chalcopyrite AgGaS2 in I-42d, zinc replacing gallium, 1 in every 8 substituted by PBE => cell parameter a 5.776 Å, unit cell dimension c 10.68 Å, doped-site bond distance d_avg, averaged over the 4 nearest neighbours 2.344 Å, per-atom volume change ΔV/V0 -0.360 %
SiCO4 in Cc by PBE => cell parameter a 10.15 Å, lattice parameter b 7.281 Å, unit cell dimension c 4.411 Å, mass density 2.309 g/cc, mean nearest-neighbour (NN) spacing 1.457 Å, angle β between the conventional lattice vectors a and c 113.3 °
γ-SnF2, indium replacing tin, 25% In doping by PBEsol => cell parameter a 5.052 Å, unit cell dimension c 7.969 Å, doped-site bond distance d_avg, averaged over the 4 nearest neighbours 2.199 Å, per-atom volume change ΔV/V0 -2.514 %
Ge-III by PBE => cell parameter a 6.019 Å, unit cell dimension c 7.103 Å [observed: a = 5.93, c = 6.98 Å (st12)]
K3BiO3 in P213, As substituting for Bi, 1 in 4 by PBEsol => cell parameter a 8.314 Å, doped-site bond distance d_avg, averaged over the 3 nearest neighbours 1.795 Å, per-atom volume change ΔV/V0 -1.506 %
ordered Cd0.5Hg0.5Se0.5Te0.5 in P3m1 by PBE => cell parameter a 4.545 Å, unit cell dimension c 7.446 Å, mass density 6.478 g/cc, mean nearest-neighbour (NN) spacing 2.750 Å, smallest interatomic separation 2.716 Å
NiCu2 in Fm-3m, Ge substituting for Cu, 1 in 16 by PBE => cell parameter a 5.507 Å, doped-site bond distance d_avg, averaged over the 4 nearest neighbours 2.325 Å, per-atom volume change ΔV/V0 0.891 %
NiCu6 in C2/m by PBE => cell parameter a 8.470 Å, lattice parameter b 2.564 Å, unit cell dimension c 7.636 Å, mass density 8.854 g/cc, mean nearest-neighbour (NN) spacing 2.534 Å, angle β between the conventional lattice vectors a and c 95.55 °
Ti2GeSi3 in P2, Nb substituting for Ti (next to 2 Ge and 8 Si), 25% Nb by PBEsol => cell parameter a 4.837 Å, lattice parameter b 8.299 Å, unit cell dimension c 4.921 Å, doped-site bond distance d_avg, averaged over the 10 nearest neighbours 2.707 Å, per-atom volume change ΔV/V0 0.987 %
SrInSn in P6_3/mmc, mercury replacing indium, 8.33% Hg doping by r2SCAN (remark: doubtful: differences from other cells or methods may come from unequal k-meshes, smearings or other settings) => cell parameter a 4.810 Å, unit cell dimension c 18.88 Å, doped-site bond distance d_avg, averaged over the 7 nearest neighbours 3.138 Å, per-atom volume change ΔV/V0 -0.463 %
TaZnB4 in Pmmm, carbon replacing boron (site 2 of 2), 12.5% C doping by PBE => cell parameter a 3.003 Å, lattice parameter b 3.475 Å, unit cell dimension c 5.235 Å, doped-site bond distance d_avg, averaged over the 3 nearest neighbours 1.686 Å, per-atom volume change ΔV/V0 -0.450 %
Cd3SSe2 in Cm, Br substituting for Se (site 2 of 4), 8.33% Br by r2SCAN => cell parameter a 15.90 Å, lattice parameter b 4.296 Å, unit cell dimension c 10.26 Å, doped-site bond distance d_avg, averaged over the 4 nearest neighbours 2.898 Å, per-atom volume change ΔV/V0 1.766 %